Calculated properties

compound  symmetry  system  expt.  theory  remark  EA [eV]
In4Se3S  Pm  sheet, 2 layers  -  r2SCAN+D3(BJ)  doubtful  4.38
orthorhombic lanthanum tantalate (010) surface  -  14.7 Å film  -  PBEsol  -  3.06
GeSc2Te4 (100) surface  I-4m2, #119  11.7 Å film  -  PBE  -  4.29
cubic cadmium fluoride (111) surface  -  9.5 Å film  CdF2 (fluorite, Fm-3m): electron affinity = 4 eV (single crystal, photoemission yield)  PBE  -  5.22
In2AlNSb2 (11-20) surface  P3m1, #156  6.2 Å film  -  optB88-vdW  -  4.61
TaVO5  P21/m  (010) surface, 5.6 Å film  -  HSE06  -  4.47
ordered Hg0.5Zn0.5Te (11-20) surface  R3m, #160  6.7 Å film  -  RPBE  -  3.61
GeSiO4  I41md  (110) surface, 6.5 Å film  -  PBEsol  -  5.46
Bi2O2Se  I4/mmm  (101) surface, 3.7 Å film  -  LDA  -  3.65
Cd2ZnSSe2 (100) surface  I-4m2, #119  8.4 Å film  -  LDA  -  4.40
Ga2SeS  R3m  sheet, 3 layers  -  LDA  doubtful  4.87
SnGePI  Pmn2_1, #31  freestanding sheet, 2 layers  -  LDA  -  4.50